Calculated properties

cubic ordered Ga0.75Al0.25P (space group P-43m, #215), vanadium substitutional on Ga, ordered phase of the alloy by DD-RSH-CAM -> d_min(V–P), q = 0 2.39 angstrom, distance of the V atom from the lattice site, charge 0 0.01 angstrom, d_min(V–P), q = -1 2.43 angstrom, distance of the V atom from the lattice site, charge -1 0.15 angstrom